DFT results

Compound & Space group & Theory & Remark & Alloy formation enthalpy from the Fm$\bar{3}$m parent compounds Cs$_{2}$PtF$_{6}$ and Cs$_{2}$PtCl$_{6}$ [meV per atom] \\
\hline
Cs2PtClF5 & I4mm & DFT-r2SCAN & doubtful: the cell and its end members may not have kept one structure & 18.54 \\